DFT results

[DFT-LDA] SbAlPAs in Cc: min. optical phonon freq. at Γ (imag. as negative) = 66.76 1/cm
[hybrid DFT (HSE06)] InAl3N2As2 in P3m1, #156, under 20 GPa: min. optical phonon freq. at Γ (imag. as negative) = 18.84 1/cm
[SevenNet-l3i5 (machine-learned potential)] Rh4Sn3Pb5 in P-43m, #215: min. optical phonon freq. at Γ (imag. as negative) = 29.74 1/cm
[GFN1-xTB (tight binding)] Sn2Ge7Si3 in P3m1, +4.5% shear strain between [1-100] and [11-20]: min. optical phonon freq. at Γ (imag. as negative) = 22.46 1/cm
[MACE-MPA-0 (machine-learned potential)] Cu2In3 in P-3m1, #164: min. optical phonon freq. at Γ (imag. as negative) = 61.56 1/cm
[DFT (PBEsol)] Cu2ZnGeTe3S in Cm, #8, ε_[010] = +1.2%, uniaxial: min. optical phonon freq. at Γ (imag. as negative) = 55.32 1/cm
[DFT-LDA] Cd2GeSiAs4 in I-42m, #121: min. optical phonon freq. at Γ (imag. as negative) = 43.04 1/cm
[DFT (r2SCAN)] NbSnO4 in P2_13, #198: min. optical phonon freq. at Γ (imag. as negative) = -146.7 1/cm